Computed values

| Crystal | Case | Theory | Remark | Result |
|---|---|---|---|---|
| clean Ru(0001) | tetrakis(dimethylamido)hafnium adsorbed on a full inhibitor layer of acetylacetone (enol) (bound by Hacac → C5H7O2* + ½ H2; 2.5 per nm²), less one molecule per cell,, cell footprint 1.57 nm² | transition-state theory on r2SCAN+rVV10 | not checked against measurements; with estimated vibrations | molecular desorption activation energy from the local Arrhenius slope at 250 °C 0.94 eV; log10(A_des / s⁻¹) for molecular desorption at 250 °C 19.1; log10 of the first-order rate constant for molecular desorption in s⁻¹ at 150 °C 7.9; log10 of the first-order rate constant for molecular desorption in s⁻¹ at 250 °C 10.0; log10 of the first-order rate constant for molecular desorption in s⁻¹ at 350 °C 11.5 |
| V_O defect in amorphous In-Ga-Zn oxide, In/Ga/Zn = 3/2/1 | averaged over sites | r2SCAN + transition-state theory | a learned potential made the glass; not checked against measurements | lg(k/s⁻¹) of lowest-barrier vacancy hopping at 100 °C in charge state +2 4.7; lg(k/s⁻¹) of lowest-barrier vacancy hopping at 250 °C in charge state +2 7.0; lg(k/s⁻¹) of lowest-barrier vacancy hopping at 400 °C in charge state +2 8.3 |